CrRh2 (Cmcm), (010) surface, 6.8 Å film; hybrid DFT (HSE06); work function φ: 4.85 eV
RuFeIr4 (Pmmm), (110) surface, 4.4 Å film; LDA+SOC; work function φ: 5.59 eV
(10$\bar{1}$0) Hf$_{5}$MoN$_{6}$ surface (P$\bar{6}$2m, No. 189), slab thickness = 9.2 Å; r2SCAN+SOC; work function φ: 3.92 eV
MoReS$_{3}$Se (P2/m, No. 10), atomically thin sheet, 1 layer thick; HSE06+D3(BJ) (remark: doubtful); work function φ: 4.77 eV
(110) HfZrRuRh surface (F$\bar{4}$3m, No. 216), slab thickness = 6.9 Å; DFT (r2SCAN); work function φ: 4.24 eV
Pt3Ni4 (R-3m), (11-20) surface, 6.6 Å film; DFT (PBEsol); work function φ: 4.97 eV
(101) Ir$_{2}$PdGa$_{3}$ surface (P4/mmm, No. 123), slab thickness = 11.2 Å; DFT (PBEsol); work function φ: 4.43 eV
NbNiAl2 (I-4m2), (100) surface, 3.8 Å film; DFT (PBEsol); work function φ: 3.98 eV
(010) Sc$_{5}$SeS$_{5}$ surface (P$\bar{1}$, No. 2), slab thickness = 5.5 Å; HSE12s; work function φ: 3.25 eV
Fe3GaAl (R-3m), (10-11) surface, 12.5 Å film; DFT (r2SCAN) (remark: doubtful); work function φ: 4.36 eV
(100) CoNi$_{2}$Au$_{3}$Sn$_{6}$ surface (C2/m, No. 12), slab thickness = 6.3 Å; DFT (r2SCAN); work function φ: 4.59 eV
(110) Ca$_{2}$Zn$_{3}$Ge surface (Pmc2$_{1}$, No. 26), slab thickness = 3.8 Å; DFT (PBEsol); work function φ: 4.29 eV